Compound & Space group & Method & Formation energy per atom [eV/atom] & lab value \\
\hline
Co$_3$Fe$_{12}$Ga$_2$Th$_2$ & R$\bar{3}$m & r2SCAN & -0.1 & - \\
Fe$_{10}$O$_{17}$Rb$_4$ & R3 & r2SCAN & -1.7 & - \\
CoS & P-3m1 & r2SCAN+rVV10 & -0.3 & CoS (α): formation enthalpy -19.3 kcal/mol (298 K, precipitated) \\
Cl$_5$O$_2$U$_2$ & Cmcm & r2SCAN & -2.6 & Cl5O2U2 (phase not stated): formation enthalpy -2.5305 eV/atom (single crystal, 298 K) \\
Cu$_2$GdMg$_5$ & Immm & r2SCAN & -0.1 & - \\
Mo2O3(PO4)2 & C2/m & r2SCAN+U & -2.1 & - \\
InPdY & P$\bar{6}$2m & PBE & -0.8 & - \\
Ho$_3$Pd$_8$Te$_4$ & Pm$\bar{3}$m & r2SCAN & -0.7 & - \\